Computed values

cubic PtPdSi in F-43m by PW91 => lowest optical phonon at the zone centre (negative if imaginary) 167.4 cm⁻¹
tetragonal Hf<sub>2</sub>TaTiO<sub>8</sub> in P-4m2 by MACE-MPA-0 (machine-learned potential) => lowest optical phonon at the zone centre (negative if imaginary) -130.0 cm⁻¹
Hg2SSe in P-4m2 by Stillinger-Weber (force field) => lowest optical phonon at the zone centre (negative if imaginary) 69.80 cm⁻¹
NaLaHf2O6 in I-42m by SevenNet-l3i5 (machine-learned potential) => lowest optical phonon at the zone centre (negative if imaginary) -117.3 cm⁻¹